{"compound": "ordered SrZnGe0.5Sn0.5", "space_group": "P-6m2", "method": "HSE06 hybrid DFT", "lowest optical phonon at the zone centre (negative if imaginary) [cm⁻¹]": 66.66}
{"compound": "IrNi3Ge2", "space_group": "P3m1", "method": "PET-OMat-S (machine-learned potential)", "lowest optical phonon at the zone centre (negative if imaginary) [cm⁻¹]": 39.88}